La2ScRh4As3 (P-4m2) | r2SCAN | shear modulus: 42.3 GPa | Young's modulus: 115 GPa | Poisson's ratio ν: 0.36 | D_calc: 8.41 g/cm^3 | bulk modulus: 133 GPa | universal elastic anisotropy (A_U): 0.57
C12H17NOZn (P-1, #2) | r2SCAN+rVV10 | shear modulus: 5.4 GPa | Young's modulus: 14.0 GPa | Poisson's ratio ν: 0.29 | D_calc: 1.53 g/cm^3 | bulk modulus: 10.8 GPa | universal elastic anisotropy (A_U): 1.4
Hf3TaC2As2 (P3m1, #156) | r2SCAN | shear modulus: 123 GPa | Young's modulus: 304 GPa | Poisson's ratio ν: 0.24 | D_calc: 12.1 g/cm^3 | bulk modulus: 193 GPa | universal elastic anisotropy (A_U): 0.37
Yb2AlSi2 (P4/mbm) | r2SCAN | shear modulus: 63.8 GPa | Young's modulus: 150 GPa | Poisson's ratio ν: 0.17 | D_calc: 7.15 g/cm^3 | bulk modulus: 76.0 GPa | universal elastic anisotropy (A_U): 0.34